Simulation summary

| Crystal | Space group | System | Theory | Remark | Result |
|---|---|---|---|---|---|
| ordered Hf<sub>0.5</sub>Zr<sub>0.5</sub>O<sub>2</sub> | Pc | substitutional C impurity at the O site (C<sub>O</sub>), 2Hf+2Zr-coordinated O site (mean 2.19 Å), net spin polarization 0 μB in the +4 charge state and 1 μB in the +3 charge state, +4 state taken in its metastable configuration | HSE06 | it has rearranged away from the named sites; the host also self-traps holes; such barriers missed their lab check, and real ones can be far lower | classical hole trapping barrier from configuration-coordinate potential energy curves, defect charge +3 before capture 0.23 eV; Marcus barrier for hole capture in charge state +3 0.17 eV |
| monoclinic hafnium dioxide | - | Sr–Li complex (Sr<sub>Hf</sub>–Li<sub>i</sub>), net magnetization 0 μB (q = +1), 1 μB (q = 0) | DD-r2SCAN | one charge is never the lowest (negative U); the carrier changes its orbital on the way; one vibration describes it poorly; from an extrapolated curve; such barriers missed their lab check, and real ones can be far lower | classical electron capture barrier at charge +1 from the configuration coordinate diagram 0.00 eV; Marcus barrier for electron capture in charge state +1 0.13 eV |
| β-gallia | C2/m | Mg–vacancy complex (Mg<sub>Ga</sub>–V<sub>Ga</sub>), first Ga site 4-coordinate by O, mean 1.84 Å, second Ga site 4-coordinate by O, mean 1.84 Å, spin-only moments 1 μB (charge +1) and 2 μB (charge 0), charge 0 in a higher-lying local minimum | HISS | the same atoms are lower as another defect; one charge is never the lowest (negative U); the pair isn't bound at some charges; the carrier changes its orbital on the way; one vibration describes it poorly; the host also self-traps holes; from an extrapolated curve; such barriers missed their lab check, and real ones can be far lower | classical hole trapping barrier from configuration-coordinate potential energy curves, defect charge 0 before capture 0.45 eV; Marcus barrier for hole capture in charge state 0 0.13 eV |
| 4H-silicon carbide | P6<sub>3</sub>mc | C–F complex (C<sub>Si</sub>–F<sub>C</sub>), hexagonal (h) Si site and quasicubic (k) C site, spin moment 0 μB (q = +3) and 1 μB (q = +2), metastable at q = +3 | HSE06 | such barriers missed their lab check, and real ones can be far lower | classical hole trapping barrier from configuration-coordinate potential energy curves, defect charge +2 before capture 0.18 eV; Marcus barrier for hole capture in charge state +2 0.20 eV |